{"compound": "ScMnPb", "space_group": "P6_3/mmc, hexagonal", "method": "DFT-r2SCAN", "bulk modulus [GPa]": 66}
{"compound": "Ti3In5", "space_group": "Pmmm, orthorhombic", "method": "DFT-HSE06", "bulk modulus [GPa]": 95}